First-principles data

formula; symmetry; method; result
TlCdHfF7; #63; DFT (r2SCAN); "Hf NQCC (absolute value) 408 MHz; highest Hf NQR frequency 87.2 MHz"
ScZr2Sb2; #127; DFT (r2SCAN); "Zr NQCC (absolute value) 25.0 MHz; highest Zr NQR frequency 7.47 MHz; principal component of the electric field gradient at the antimony site 4.68 ×10²¹ V/m²; Sb-site field-gradient asymmetry parameter 0.40; Sb NQCC (absolute value) 61.4 MHz; highest Sb NQR frequency 17.9 MHz"
ordered Hf0.0625Zr0.875Ti0.0625; #38; DFT (r2SCAN); "Ti NQCC (absolute value) 3.61 MHz; highest Ti NQR frequency 0.694 MHz"
CaZnCo2F8; #65; r2SCAN+U; "Zn NQCC (absolute value) 2.75 MHz; highest Zn NQR frequency 0.770 MHz; principal component of the electric field gradient at the cobalt site -9.43 ×10²¹ V/m²; Co-site field-gradient asymmetry parameter 0.12; Co NQCC (absolute value) 95.7 MHz; highest Co NQR frequency 20.5 MHz"